crystal, space group, method, result
Zr8Fe2Ni, C2/m, DFT-r2SCAN, largest sphere-integrated spin magnetisation 1.05 μB
CaInVF6, P312, r2SCAN+U, NN V–F separation 1.95 Å; NN Ca–F separation 2.26 Å; NN In–F separation 2.75 Å
Tl3MnV2F9, P-3m1, DFT-HSE06, size of the largest magnetic moment inside any manganese atomic sphere 4.28 μB; size of the largest magnetic moment inside any vanadium atomic sphere 2.29 μB
Th2Al, I4/mcm, DFT-r2SCAN, average atomic basin volume of thorium from Bader analysis 30.8 Å3; average atomic basin volume of aluminum from Bader analysis 23.2 Å3
BaCr3(BO3)4, R32, r2SCAN+U, Ba 5p electron count per atom (filled states) 5.9; occupied Ba 5p band center relative to the Fermi level -10.21 eV; Cr 3d electron count per atom (filled states) 4.0; occupied Cr 3d band center relative to the Fermi level -2.50 eV; B 2p electron count per atom (filled states) 1.0; occupied B 2p band center relative to the Fermi level -5.17 eV
Y5IrAg4, P4/mmm, DFT-r2SCAN, average atomic basin volume of yttrium from Bader analysis 16.4 Å3; average atomic basin volume of iridium from Bader analysis 29.7 Å3; average atomic basin volume of silver from Bader analysis 29.6 Å3
C13H9CoNO5, Imma, r2SCAN+rVV10, NN H–C separation 1.08 Å; NN C–O separation 1.26 Å; NN N–O separation 1.33 Å; d_NN(C–C) 1.38 Å; NN Co–O separation 2.04 Å
RaAl2Sb2O7, R32, DFT-r2SCAN, electron effective mass 0.92 m_0